The (100) surface plane of Cs2RuO2Cl4 (No. 139) (10.9 Å thick film) was studied in HISS+SOC, where its electron affinity (EA) equals 4.66 eV.
The (11-20) surface of Cs4BeP2 (R-3m) (9.0 Å film) was studied in HLE17, where its electron affinity (EA) equals 1.91 eV.
Within DFT (PBEsol), the (11-20) surface plane of cesium tribromide (CsBr3) (No. 166) (12.8 Å thick film) is found to have an electron affinity (EA) of 4.28 eV.
The (001) surface of GeSi5 (P2/c) (16.4 Å film, hydrogen-capped) was studied in SG4 (remark: doubtful: the cell's symmetry or starting geometry may have kept it from a lower structure), where its electron affinity (EA) equals 3.98 eV.